compound; symmetry; case; method; c-axis lattice parameter [Å]; ρ_calc [g/cm3]; nearest-neighbor distance averaged over all atoms [Å]; minimum first-shell distance around Cl [Å]; d_max from Cl to its first coordination shell [Å]; average Poisson strain [%]; observed
matlockite-type SrFCl; P4/nmm; +1.5% uniaxial strain along [100]; DFT-PBEsol; 6.866; 4.049; 2.659; 3.038; 3.521; -0.426; unstrained SrFCl (PbFCl type, P4/nmm): c = 6.966 Å